First-principles data

| formula | space group | system | theory | result |
|---|---|---|---|---|
| Cu2Sb-type MnAlGe | P4/nmm | (100) surface, 3.8 Å film | GGA-PBEsol | magnetic moment 1.00 Bohr magnetons per atom |
| GaBPSb | Cm | Se substituting for P (next to 1 B), 1 in 6 | GGA-PBEsol | DOS near E_F (about ±0.4 eV) 0.186 states/eV per atom |